First-principles data

With r2SCAN meta-GGA, we obtain for monoclinic CaCu2NiV2O8(OH)2 (P21) a net magnetization of 0.00 μB per atom.